Ru2CaBaO8 (space group R-3) / DFT-r2SCAN / frequency of the highest phonon mode: 852 cm-1 / mean vibrational frequency: 321 cm-1 / Debye temperature θD from the average phonon frequency: 617 K / largest phonon band gap: 381 cm-1 / vibrational energy at 0 K: 59.8 meV/atom / cv at 298 K: 0.466 J g⁻¹ K⁻¹
rock-salt YP, electrons as charge carriers / HSE06 with spin–orbit coupling / Seebeck coefficient at 300 K and a carrier concentration of 1e+18 cm⁻³: -9 uV/K / Seebeck coefficient at 300 K and a carrier concentration of 1e+19 cm⁻³: -10 uV/K / Seebeck coefficient at 300 K and a carrier concentration of 1e+20 cm⁻³: -14 uV/K / Seebeck coefficient at 300 K and a carrier concentration of 1e+21 cm⁻³: -17 uV/K
BaB12H12 (space group P31c) / DFT-r2SCAN / position of the strongest Raman peak: 2593 cm-1 / area percentage of the strongest Raman peak: 26 / scattering efficiency of the strongest Raman-active phonon: 240 ×10⁻⁹ per cm per sr / differential Raman cross section per unit volume summed over all lines: 950 ×10⁻⁹ per cm per sr / Tr(ε∞)/3: 2.82
CrB-type VB, temperature: 300 K / DFT-r2SCAN / third-order anharmonic force in classically sampled thermal configurations as a percent of the harmonic force: 10 / percent 4-phonon contribution to τ⁻¹ of heat-carrying phonons: 1 / wave-like tunneling share of κL in percent: 0.00